Calculated properties

Formula & Space group & Theory & Result \\
\hline
KLiCu2Si4O10F2 & C2/m, no. 12 & r2SCAN+U & atomic volume 11.9 A^3/atom \\
Ce8BiTh3O24 & P2/m, no. 10 & DFT (r2SCAN) & crystallographic density Dx 8.09 g/cm^3; energy above the lowest-energy combination of other phases 31 meV/atom; cohesive energy (E_coh) 6.92 eV/atom \\
Ir2Zn2B & Immm, no. 71 & DFT (r2SCAN) & magnetic moment 0.00 μB per atom \\
AgBe4Au7O16 & C2/m, no. 12 & DFT (r2SCAN) & clamped-ion permittivity ε∞ computed with the r2SCAN functional 6.49 \\